formula	space group	functional	vibrationally corrected r²SCAN+U equilibrium volume at 300 K [Å^3/atom]
MgNiSiO₄	No. 74	r2SCAN+U, at 300 K with vibrations	9.44